{"formula": "AlBP2", "sg": "No. 31", "xc": "r2SCAN meta-GGA", "lattice parameter a [Å]": 3.475, "b-axis lattice constant [Å]": 6.324, "unit-cell parameter c [Å]": 5.739}
{"formula": "Co2NiAg", "sg": "No. 99", "case": "(110) surface plane, slab thickness = 5.5 Å", "xc": "AM05", "magnetic moment [μB per atom]": 1.0}